{"compound": "C4H16CaCl2N8O4", "space_group": "P2_1/c", "method": "r²SCAN+rVV10", "effective mass of electrons [m0]": 0.99}
{"compound": "maxwellite (NaFe(AsO4)F)", "method": "r²SCAN+U", "effective mass of electrons [m0]": 16.00}
{"compound": "Cs3HoNb2O8", "space_group": "P-3m1", "method": "r2SCAN", "effective mass of electrons [m0]": 1.10}
{"compound": "ZnGa2SiAs4", "space_group": "I-42m", "method": "r2SCAN", "effective mass of electrons [m0]": 0.15}
{"compound": "Bi3HfNbO9", "space_group": "P2_1", "method": "r2SCAN", "effective mass of electrons [m0]": 0.82}
{"compound": "Zn4Ta2O9", "space_group": "P-1", "method": "r2SCAN", "effective mass of electrons [m0]": 3.50}
{"compound": "K2PdO3", "space_group": "P6_3/mcm", "method": "r2SCAN", "effective mass of electrons [m0]": 3.00}
{"compound": "Cs2TlPu3O12", "space_group": "C2/m", "method": "r2SCAN", "effective mass of electrons [m0]": 4.70}
{"compound": "ZnMnSe2", "space_group": "R3m", "method": "r2SCAN", "effective mass of electrons [m0]": 0.20}
{"compound": "Sr3ZnTa2O9", "space_group": "P-3m1", "method": "r2SCAN", "effective mass of electrons [m0]": 0.87}
{"compound": "chalcopyrite AgInS2", "space_group": "I-42d", "method": "r2SCAN", "effective mass of electrons [m0]": 0.15}
{"compound": "Fe4O5F3", "space_group": "Pc", "method": "r²SCAN+U", "effective mass of electrons [m0]": 12.00}
{"compound": "Li3AmBr6", "space_group": "C2", "method": "r²SCAN+rVV10", "effective mass of electrons [m0]": 12.00}
{"compound": "AlPSe2S2", "space_group": "P1", "method": "r²SCAN+rVV10", "effective mass of electrons [m0]": 0.72}
{"compound": "Na2NbBr6", "space_group": "R-3", "method": "r²SCAN+rVV10", "effective mass of electrons [m0]": 3.00}
{"compound": "CdAs2", "space_group": "I4_122", "method": "r²SCAN+rVV10", "effective mass of electrons [m0]": 0.22, "experiment": "electron mass 0.2 m_e"}
{"compound": "RbClF2", "space_group": "P6_3/mmc", "method": "r2SCAN", "effective mass of electrons [m0]": 1.60}
{"compound": "LaZnPO", "space_group": "R-3m", "method": "r2SCAN", "effective mass of electrons [m0]": 0.33}
{"compound": "C5H5N9O6", "space_group": "P-1", "method": "r²SCAN+rVV10", "effective mass of electrons [m0]": 5.60}
{"compound": "C15H13ClO5", "space_group": "P-1", "method": "r²SCAN+rVV10", "effective mass of electrons [m0]": 10.00}
{"compound": "Cs2PdSe2", "space_group": "Immm", "method": "r²SCAN+rVV10", "effective mass of electrons [m0]": 1.30}
{"compound": "BaCuBr5", "space_group": "C2/c", "method": "r²SCAN+rVV10", "effective mass of electrons [m0]": 0.64}
{"compound": "C28H32O4S2", "space_group": "P-1", "method": "r²SCAN+rVV10", "effective mass of electrons [m0]": 5.70}
{"compound": "Na3Y3TcO8", "space_group": "R-3m", "method": "r2SCAN", "effective mass of electrons [m0]": 4.60}
{"compound": "Ti2O3", "space_group": "Cm", "method": "r²SCAN+U", "effective mass of electrons [m0]": 1.80}
{"compound": "PaO2I", "space_group": "Cmcm", "method": "r²SCAN+rVV10", "effective mass of electrons [m0]": 16.00}
{"compound": "Pb3MgBr8", "space_group": "R-3m", "method": "r²SCAN+rVV10", "effective mass of electrons [m0]": 0.59}
{"compound": "MnUSe3", "space_group": "Cmcm", "method": "r2SCAN", "effective mass of electrons [m0]": 4.90}
{"compound": "TlMgInBr6", "space_group": "P312", "method": "r²SCAN+rVV10", "effective mass of electrons [m0]": 1.10}
{"compound": "Y2Si4CN6", "space_group": "P2_1/c", "method": "r2SCAN", "effective mass of electrons [m0]": 1.80}
{"compound": "NiV2O4(SeO3)2", "space_group": "P-1", "method": "r²SCAN+U", "effective mass of electrons [m0]": 5.30}
{"compound": "Ba2LaOsO6", "space_group": "C2/m", "method": "r2SCAN", "effective mass of electrons [m0]": 0.94}